DFT results

At the r²SCAN level, Ca1 Cu1 O2 (P4/mmm, no. 123) shows a lowest Γ-point phonon frequency excluding acoustic modes (imaginary reported as negative) of 142.0 cm^-1. At the LDA level, Cl2 Se1 Zn2 (P3̄m1, no. 164) shows a mean atomic volume of 19.3 A^3/atom. According to GGA-PBEsol, W3Al5 (Pmmm) has a mean atomic volume of 15.0 A^3/atom. At the BEEF-vdW level, Ga1 Nb1 (Cmcm, no. 63) shows a density of states within about 0.2 eV of the Fermi energy of 0.278 states/eV per atom and a Fermi-surface average of vF of 4.289 10⁵ m/s. At the LDA level, Al4 Co5 Sn1 (P4/mmm, no. 123) (remark: doubtful: it includes the strain energy of another functional's geometry) shows an E_form of -0.42 eV/atom. According to PBEsol+DMFT, Ni5 Sb1 Ti1 (P4/mmm, no. 123) has a largest long-lived d-shell local moment in the paramagnetic state of 0.075 μB, a max. instantaneous d moment of 1.604 μB and a quasiparticle mass renormalization of 1.297. At the AM05 level, Ge1 Ni6 Si2 (P6̄, no. 174) shows a density of states within about 0.2 eV of the Fermi energy of 0.341 states/eV per atom. According to GGA-PBEsol, Mg2 N3 Ta1 (Cmc2₁, no. 36) has an isotropic shear modulus μ (Hill approximation) of 47.97 GPa, a Hill-averaged Young's modulus of 127.4 GPa, a Poisson's ratio νH in the Hill approximation of 0.328, a speed of sound (longitudinal, polycrystalline) of 5.715 km/s and a polycrystalline shear wave velocity of 2.893 km/s.